First-principles data

HSE12 predicts that Al3GaO4 (P1, triclinic) (-2.4% [001] uniaxial strain) has a calculated band gap of 3.77 eV.
MACE-MPA-0 (machine-learned potential) predicts that Al4ScY (F-43m, cubic) (remark: without LO-TO splitting) has a highest phonon wavenumber at q = 0 (without LO–TO splitting) of 374 cm⁻¹.